Calculated properties

We ran rev-vdW-DF2//r²SCAN+rVV10 on the reaction O-[C3H9Si]* + MoCl5 → O-MoCl4* + [C3H9Si]Cl at a full inhibitor layer of (dimethylamino)trimethylsilane (bound by SiMe3(NMe2) + H* → SiC3H9* + C2H7N; 3.4 per nm²), less one molecule per cell, on amorphous TiO<sub>2</sub> with 4.1 OH per 100 Å² of surface (lateral cell area: 1.46 nm²) (remark: not checked against measurements; from a constrained structure, not a true saddle; one patch of a glass that a learned potential made; the true top may be higher) and found that its E<sub>TS</sub> relative to the separated reactants is -0.55 eV and its activation energy E<sub>a</sub> referenced to the adsorbed state is 0.19 eV.
When the etch step *MoF4 + *F → MoF5(g) (the Mo is an adatom, and takes F from the terrace) on Mo(110) with a terrace F density of 3.6 per nm² (lateral cell area of 1.12 nm²) is calculated with rev-vdW-DF2//r²SCAN+rVV10 (remark: not checked against measurements; a higher saddle may lie on the way; its electronic state is in doubt), the activation energy barrier is 0.91 eV.
We ran r²SCAN + T-matrix and Boltzmann transport on Ge on Mg's site in MgO (space group Fm-3m) (neutral, 1e20 defects/cm³, 300 K, relaxation-time approximation) (remark: this method missed its lab check) and found that its frequency below which phonons contribute 50% of κ<sub>L</sub> is 6.3 THz and its phonon mean free path (MFP) at which cumulative κ reaches 50% of the total is 28 nm.
When thermal atomic layer deposition of Mo<sub>3</sub>Si from MoO<sub>2</sub>Br<sub>2</sub> followed by Si<sub>3</sub>H<sub>8</sub> on the Si-terminated Mo<sub>3</sub>Si(110) surface (doses: 10 Pa for 2 s then 100 Pa for 10 s, with 5 s purges) is calculated with a mean-field microkinetic model on optB88-vdW//rev-vdW-DF2 (worse than guessing on published processes) (remark: this model missed its lab check; some by-products' volatility is assumed; saturation is unsure, as dense layers rebuild the surface; no growth of Mo3Si, with solid SiO2 favoured; that may be false, as this functional puts deposition too far uphill; not yet steady), the net growth per cycle of molybdenum at a deposition temperature of 100 °C is 0.0061 atoms/nm² and the net growth per cycle of silicon at a deposition temperature of 100 °C is 0.012 atoms/nm².
We ran transition-state theory on optB88-vdW//r²SCAN+rVV10 (no better than guessing on published processes) on the initial uptake of MoCl5 after the inhibitor benzaldehyde (100 Pa; a full layer wherever it stays) on bare Mo(110) versus amorphous SiO2 with 4.1 OH per nm² (precursor at 10 Pa) (remark: r2SCAN+rVV10 missed its lab check on sticking probabilities; first steps on ideal surfaces, not a film's selectivity; one patch of a glass that a learned potential made; the slab has a lower form; this approach missed its lab check on selectivity; uptake on Mo(110) may be too high; uptake on SiO2 may be too low) and found that its log10 of the Mo(110)/SiO<sub>2</sub> uptake rate ratio at 250 °C is 0.0, its log10 of the Mo(110)/SiO<sub>2</sub> uptake rate ratio at 400 °C is 0.4 and its log10 of the Mo(110)/SiO<sub>2</sub> uptake rate ratio at 550 °C is 1.0.
We ran ωB97M-V//ωB97X-D3(BJ) on gaseous SiF2Cl (name: chlorodifluorosilyl radical) and found that its adiabatic ionization potential is 8.45 eV and its EA_ad is 2.77 eV.
We ran LAK on r²SCAN geometries on a Ga atom (bonded to 4 O; 2.93 Å from the defect) at interstitial H (charge -1; as a hydroxyl; nearest metals Ga at 2.4 Å, Ga at 2.5 Å, Ga at 2.9 Å, In at 3.1 Å and Ga at 3.3 Å) in a-InGaZnO (In:Ga:Zn = 1:4:1) (remark: such values missed their lab check; a learned potential made the glass; metals trap two of the electrons, and in HSE06 such forms are almost never as stable as charge +1; the sign means little, as η is near 1) and found that its ⁷¹Ga C_Q is 20.1 MHz.
We ran r²SCAN on an extra Cl atom in amorphous Ti42Si8N50 (in one cell, at the highest saddle of the easiest endless path, with nearby atoms Si 2.16, Ti 2.23, Si 2.37, Ti 2.43, Ti 2.54 Å away) (remark: a learned potential made the glass; no mode is imaginary here, as the unstable one also moves the host) and found that its lowest of the three Cl vibrational frequencies with host atoms fixed is 227 cm-1, its second-highest of the three vibrational frequencies of Cl in the frozen host is 294 cm-1 and its highest of the three normal-mode frequencies of chlorine in a rigid host is 382 cm-1.